First-principles data

r2SCAN predicts that Ni2PdGa3 [P4/mmm, no. 123] has a Pd quadrupolar coupling constant CQ (absolute value) of 55.6 MHz and a highest NQR transition frequency for Pd of 16.7 MHz. r2SCAN+rVV10 predicts that SrNiBi3 [Pmn2_1, no. 31] has a Ni quadrupolar coupling constant CQ (absolute value) of 11.5 MHz and a highest NQR transition frequency for Ni of 5.73 MHz.